1. TaMo3Se8 (Imm2), Nb substituting for Mo (site 2 of 2), 1 in 6: HSE06+D3(BJ) (remark: doubtful: it includes the strain energy of another functional's geometry) substitution energy E_sub -0.56 eV
2. Sc4GeC2Bi (#187), carbon-site phosphorus (P_{C}), site fraction 1/8: vdW-DF2 (remark: doubtful: it includes the strain energy of another functional's geometry) substitution energy E_sub -0.46 eV
3. InGa5P3As3 (#25), arsenic-site tin (Sn_{As}) (site 1 of 2), site fraction 1/6: hybrid DFT (HSE06) substitution energy E_sub 2.01 eV
4. B4PAsSb2 (#25), arsenic-site sulfur (S_{As}), site fraction 1/8: hybrid DFT (HSE06) (remark: doubtful: it includes the strain energy of another functional's geometry) substitution energy E_sub 1.69 eV
5. HMnCl3, manganese-site indium (In_{Mn}) in a sheet, site fraction 1/6: DFT (r2SCAN) (remark: not the ground state) substitution energy E_sub 1.94 eV
6. chalcopyrite-type CuPN2, nitrogen-site arsenic (As_{N}), site fraction 1/20: r²SCAN+rVV10 (remark: doubtful: the cell isn't fully relaxed) substitution energy E_sub 3.56 eV
7. TaSn4S6Se4 (#156), sulfur-site nitrogen (N_{S}) (site 6 of 6), site fraction 1/18: PET-MAD-S 1.6 (machine-learned potential) (remark: doubtful: it includes the strain energy of another functional's geometry) substitution energy E_sub 2.88 eV
8. Sn3GeSi2 (Cm), As substituting for Sn (site 2 of 6), 1 in 18: r²SCAN+rVV10+SOC (remark: doubtful: it includes the strain energy of another functional's geometry) substitution energy E_sub 0.50 eV
9. W4C3 (#139), carbon-site nitrogen (N_{C}) (site 2 of 2), site fraction 1/15: SG4 (remark: doubtful: it includes the strain energy of another functional's geometry) substitution energy E_sub -0.22 eV
10. ordered Cd0.875Hg0.125Se0.875Te0.125 (#156), cadmium-site gallium (Ga_{Cd}) (site 1 of 7), site fraction 1/21: DFT (PBEsol) substitution energy E_sub 0.62 eV
11. HfZrCS (#187), carbon-site nitrogen (N_{C}), site fraction 1/8: r²SCAN+SOC substitution energy E_sub -0.98 eV
12. wurtzite MgSe (#186), magnesium-site hafnium (Hf_{Mg}), site fraction 1/24: r²SCAN+rVV10 (remark: doubtful: it includes the strain energy of another functional's geometry) substitution energy E_sub 3.22 eV
13. Hf4Co7Ge6 (#229), cobalt-site iridium (Ir_{Co}) (6-fold site), site fraction 1/14: hybrid DFT (HSE06) substitution energy E_sub -1.84 eV
14. thortveitite-type In2Ge2O7, germanium-site silicon (Si_{Ge}), site fraction 1/6: DFT (r2SCAN) substitution energy E_sub -3.63 eV
15. Sc4AsSb3 (Cmmm), Se substituting for As, 1 in 4: DFT (LDA) (remark: doubtful: it includes the strain energy of another functional's geometry) substitution energy E_sub -0.86 eV
16. MgScNb2N4 (#10), nitrogen-site carbon (C_{N}) (next to 2 Mg, 3 Nb and 1 Sc), site fraction 1/16: DFT (PBEsol) (remark: doubtful: the cells may differ in a second way, such as a distortion that only some of them made, so their differences needn't come from the stated change) substitution energy E_sub 2.02 eV
17. Rh7Co (Fm-3m), Fe substituting for Co, 1 in 4: SevenNet-l3i5 (machine-learned potential) (remark: not the ground state) substitution energy E_sub 0.03 eV
18. La2Au4Ga3Si (#21), gold-site indium (In_{Au}) (site 1 of 3), site fraction 1/12: DFT (PBEsol) (remark: doubtful: it relaxed to a cell whose proportions differ from the given one's by over 8%) substitution energy E_sub 0.29 eV
19. La3Al2O7 (#139), aluminum-site tin (Sn_{Al}), site fraction 1/8: BEEF-vdW (remark: doubtful: it includes the strain energy of another functional's geometry) substitution energy E_sub 6.97 eV
20. Ni2B (#140), boron-site tellurium (Te_{B}), site fraction 1/8: MS-B86bl (remark: doubtful: it includes the strain energy of another functional's geometry) substitution energy E_sub 3.83 eV
21. W3RhB3 (#63), boron-site sulfur (S_{B}) (next to 2 B), site fraction 1/18: r²SCAN+SOC substitution energy E_sub 4.19 eV
22. B20 NiSi (P213), Pd substituting for Si, 1 in 16: PET-OMAD-S (machine-learned potential) substitution energy E_sub -1.58 eV
23. L12 Pt3Sn (#221), tin-site yttrium (Y_{Sn}), site fraction 1/8: TM (remark: doubtful: it includes the strain energy of another functional's geometry) substitution energy E_sub -1.77 eV
24. ordered Cd0.2Zn0.8Se0.4Te0.6 (#8), tellurium-site bismuth (Bi_{Te}) (next to 3 Cd and 1 Zn), site fraction 1/9: r²SCAN+rVV10 (remark: doubtful: it includes the strain energy of another functional's geometry) substitution energy E_sub 1.92 eV